First-principles data

Q: What does r2SCAN+U give for RbNp2F11 (Ibam)?
A: The volume per atom is 21.1 A^3/atom.

Task: estimate the r2SCAN+rVV10 result for lanthanum tin arsenide (La2SnAs4) (P-4m2, tetragonal).
Answer: N(EF) including spin-orbit coupling 0.25 per eV per atom

Task: estimate the r²SCAN result for CuGa intermetallic (C2/m, monoclinic).
Answer: 11 component of the elastic stiffness tensor in Voigt notation 192 GPa, 12 component of the elastic stiffness tensor in Voigt notation 79.5 GPa, 13 component of the elastic stiffness tensor in Voigt notation 89.9 GPa, 22 component of the elastic stiffness tensor in Voigt notation 199 GPa, 23 component of the elastic stiffness tensor in Voigt notation 74.7 GPa and 33 component of the elastic stiffness tensor in Voigt notation 157 GPa

Q: What does r²SCAN give for barium rhodium tantalum oxide (Ba2RhTaO6) (Fm-3m, cubic)?
A: The K/μ is 1.73, the vl is 6.21 km/s, the sound velocity vT (shear mode) is 3.55 km/s, the Debye-averaged speed of sound is 3.94 km/s, the Debye temperature (ΘD) is 495 K and the minimum lattice thermal conductivity is 1.3 W/mK.